{"compound": "tetragonal InTe2Ti", "space_group": "P4/mmm, no. 123", "method": "DFT-PBEsol", "density of states within about 0.2 eV of the Fermi energy [states/eV per atom]": 0.978, "avg. Fermi velocity v_F [10⁵ m/s]": 3.528, "electron spin polarization in an energy window around E_F [%]": 59.41, "largest atomic spin magnetic moment [Bohr magnetons]": 1.403}